cubic LiGdCoH₆ (space group F-43m)
functional: r²SCAN
largest atomic magnetic moment: 6.91 μB
magnetisation μ0M: 0.00 T
absolute DOS spin polarization at EF: 0.0 %
energy change from FM to the most stable non-FM ordering: -12 meV per magnetic atom

cubic LuCr₂Ga (space group Fm-3m)
functional: r²SCAN+rVV10
largest atomic magnetic moment: 3.68 μB
magnetisation μ0M: 0.00 T
energy change from FM to the most stable non-FM ordering: -666 meV per magnetic atom

cubic MgCoH₃ (space group Pm-3m)
functional: r²SCAN
largest atomic magnetic moment: 1.14 μB
magnetisation μ0M: 0.00 T
energy change from FM to the most stable non-FM ordering: -208 meV per magnetic atom

TiH2 (space group P-62m)
functional: r²SCAN
remark: the magnetic order is undecided
largest atomic magnetic moment: 0.22 μB
magnetisation μ0M: 0.15 T
absolute DOS spin polarization at EF: 11 %
energy change from FM to the most stable non-FM ordering: 4 meV per magnetic atom

hexagonal Hf₃V₂Si₃C (space group P6₃/mcm)
functional: r²SCAN+rVV10
remark: the magnetic order is undecided
largest atomic magnetic moment: 0.48 μB
magnetisation μ0M: 0.00 T
absolute DOS spin polarization at EF: 0.0 %
energy change from FM to the most stable non-FM ordering: 0.0 meV per magnetic atom

cubic AcAgH₃ (space group Pm-3m)
functional: r²SCAN
largest atomic magnetic moment: 0.15 μB
magnetisation μ0M: 0.12 T
absolute DOS spin polarization at EF: 18 %

Li5NiN2 (space group P2/m)
functional: r²SCAN
largest atomic magnetic moment: 0.73 μB
magnetisation μ0M: 0.00 T
absolute DOS spin polarization at EF: 0.0 %
energy change from FM to the most stable non-FM ordering: -14 meV per magnetic atom

trigonal Ba₃Mn₂Cd₄Sb₆ (space group P-3m1)
functional: r²SCAN+rVV10
largest atomic magnetic moment: 4.30 μB
magnetisation μ0M: 0.00 T
energy change from FM to the most stable non-FM ordering: -176 meV per magnetic atom

EuCN2 (space group Pnma)
functional: r²SCAN
largest atomic magnetic moment: 6.74 μB
magnetisation μ0M: 1.27 T
energy change from FM to the most stable non-FM ordering: 5 meV per magnetic atom

Mn2Ir4P (space group I4/mmm)
functional: r²SCAN
largest atomic magnetic moment: 3.44 μB
magnetisation μ0M: 0.00 T
absolute DOS spin polarization at EF: 0.0 %
energy change from FM to the most stable non-FM ordering: -211 meV per magnetic atom

rhombohedral PuCo₆Ni₆B₆ (space group R-3m)
functional: r²SCAN
largest atomic magnetic moment: 4.83 μB
magnetisation μ0M: 0.09 T
absolute DOS spin polarization at EF: 42 %
energy change from FM to the most stable non-FM ordering: 13 meV per magnetic atom

Na3CrF6 (space group Fm-3m)
functional: r²SCAN+U
remark: the magnetic order is undecided
largest atomic magnetic moment: 2.39 μB
magnetisation μ0M: 0.27 T
energy change from FM to the most stable non-FM ordering: 0.0 meV per magnetic atom

PaCl4 (space group I41/amd)
functional: r²SCAN+rVV10
largest atomic magnetic moment: 0.92 μB
magnetisation μ0M: 0.00 T
energy change from FM to the most stable non-FM ordering: -3 meV per magnetic atom

BaSmCo2O5 (space group Pmmm)
functional: r²SCAN
remark: 4f moments left out
largest atomic magnetic moment: 2.47 μB
magnetisation μ0M: 0.00 T

zinc-blende MnSe (space group F-43m)
functional: r²SCAN+rVV10
largest atomic magnetic moment: 4.23 μB
magnetisation μ0M: 0.00 T
energy change from FM to the most stable non-FM ordering: -149 meV per magnetic atom

tetragonal Cs₂MoBr₆ (space group I4/mmm)
functional: r²SCAN+rVV10
largest atomic magnetic moment: 1.47 μB
magnetisation μ0M: 0.00 T
energy change from FM to the most stable non-FM ordering: -6 meV per magnetic atom